{"formula": "ordered In₀.₅Ga₀.₅Sb(112̄0) surface", "sg": "P3m1", "case": "t_film = 9.1 Å", "xc": "PET-OMAD-S+D3(BJ) (machine-learned potential)", "surface energy [J/m²]": 0.64}
{"formula": "C16 Zr2Ni", "sg": "I4/mcm", "case": "(101) surface, 6.0 Å film", "xc": "EAM (force field)", "surface energy [J/m²]": 1.90}
{"formula": "IrAuIn₄(112̄0) surface", "sg": "R3̄m", "case": "t_film = 4.6 Å", "xc": "PET-MAD-S 1.6 (machine-learned potential)", "surface energy [J/m²]": 0.90}
{"formula": "ilmenite-type MgSnO₃(0001) surface", "sg": "R3̄", "case": "t_film = 18.8 Å", "xc": "PBEsol", "surface energy [J/m²]": 0.97}
{"formula": "α-GeTe(112̄0) surface", "sg": "R3m", "case": "t_film = 8.3 Å", "xc": "LDA", "remark": "doubtful: it includes the strain energy of another functional's geometry", "surface energy [J/m²]": 0.47}
{"formula": "MgZnO2", "sg": "P3m1", "case": "(11-20) surface, 4.9 Å film", "xc": "rigid-ion Morse (force field)", "surface energy [J/m²]": 1.27}
{"formula": "InGa₂Al₂As₅(112̄0) surface", "sg": "R3m", "case": "t_film = 4.1 Å", "xc": "PBEsol", "surface energy [J/m²]": 0.56}
{"formula": "CrB-type NiB(001) surface", "case": "t_film = 8.9 Å", "xc": "r2SCAN+rVV10", "remark": "doubtful: it includes the strain energy of another functional's geometry", "surface energy [J/m²]": 3.01}
{"formula": "In₂AlPSb₂(010) surface", "sg": "Imm2", "case": "t_film = 8.8 Å", "xc": "MACE-MPA-0 (machine-learned potential)", "surface energy [J/m²]": 0.45}
{"formula": "Na2PtO2", "sg": "Immm", "case": "(010) surface, 9.3 Å film", "xc": "PET-OMAD-S (machine-learned potential)", "surface energy [J/m²]": 0.67}
{"formula": "Zr₂Ti₂NbN₅(100) surface", "sg": "C2/m", "case": "t_film = 18.2 Å", "xc": "PBE", "surface energy [J/m²]": 2.47}
{"formula": "Sr₂CuO₃(001) surface", "sg": "Immm", "case": "t_film = 12.5 Å", "xc": "optB86b-vdW", "remark": "doubtful: it includes the strain energy of another functional's geometry", "surface energy [J/m²]": 0.80}
{"formula": "MgScAlO₄(112̄0) surface", "sg": "R3m", "case": "t_film = 4.9 Å", "xc": "rigid-ion Morse (force field)", "surface energy [J/m²]": 1.73}
{"formula": "LuRu2Si2", "sg": "I4/mmm", "case": "(100) surface, 4.2 Å film", "xc": "PBEsol", "remark": "doubtful: it includes the strain energy of another functional's geometry", "surface energy [J/m²]": 2.51}
{"formula": "PtInGa(110) surface", "sg": "F4̄3m", "case": "t_film = 6.5 Å", "xc": "revPBE", "remark": "doubtful: it includes the strain energy of another functional's geometry", "surface energy [J/m²]": 0.75}
{"formula": "AlFe₂Si(110) surface", "sg": "Fm3̄m", "case": "t_film = 5.9 Å", "xc": "LDA", "remark": "doubtful: it includes the strain energy of another functional's geometry", "surface energy [J/m²]": 2.68}